TASK predicts that Cu2BeGeTe4 (I-4) has an electron effective mass of 0.22 mₑ.
DFT-HSE06 predicts that Cu4NiSn (C2) has a formation energy of -0.02 eV per atom.
DFT-PBEsol gives Zn5MgSe2Te4 (P3m1) (uniaxial [1-100] strain of +1.5%) a V/N of 27.1 Å³/atom.
DFT-r2SCAN predicts that In4Al3P6Sb (R3m) (on the lattice of In4Ga3P6Sb) has a mean NN distance of 2.473 Å and an average Al-site bond length (4 nearest neighbors) of 2.495 Å.
In experiments on SiO2 (amorphous), the electron mass is 0.5 m_e (film, tunnelling effective mass, thermally grown thin oxide, Fowler-Nordheim tunnelling). DFT-PBEsol gives SiO2 (P6_322) (uniaxial [0001] strain of -2.4%) an electron effective mass of 0.57 mₑ.
vdW-DF-cx gives GaZn2AlNi3 (C2/m) (-1.6% biaxial strain parallel to (010)) a DOS near E_F (about ±0.2 eV) of 0.486 states/eV per atom.
rev-vdW-DF2 gives Cu4TeSe5 (I4/m) a theoretical band gap of 0.00 eV.
DFT-r2SCAN predicts that Sr3BaSeTe3 (Amm2) has a V/N of 37.5 Å³/atom.
DFT-r2SCAN predicts that PdCaP (Pmc2_1) has a formation energy of -1.14 eV per atom.
DFT-r2SCAN gives Ac2SeTeH2 (P-3m1) (fixed Ac2SeTeF2 cell) a C33 of 93.00 GPa, a C44 of 37.38 GPa, a ν_H of 0.210, a longitudinal sound velocity v_l (polycrystalline) of 3.714 km s⁻¹, a S-wave velocity of the polycrystalline material of 2.251 km s⁻¹ and a θ_D from elastic constants of 253.7 K.
SOGGA11 gives CuFe2Zr2 (C2/c) (remark: doubtful: it includes the strain energy of another functional's geometry) a formation energy of -0.15 eV per atom.
DFT-PBEsol predicts that AgRu9Fe2 (P4/mmm) has a net magnetic moment μ of 0.08 Bohr magnetons per atom.
DFT-r2SCAN gives Cd5Se3Te2 (R-3m) a formation energy of -0.52 eV per atom.
HSE06+D3 predicts that C10H6S2 (P-1) (at 1 GPa) has a theoretical band gap of 3.20 eV.
DFT (LDA) gives AlInV4C2 (P-6m2) a DOS near E_F (about ±0.2 eV) of 0.576 states/eV per atom.
OFR2 gives Fe3Si2 (R-3m) (-2.25% biaxial strain in the (0001) plane) a net magnetic moment μ of 0.98 Bohr magnetons per atom.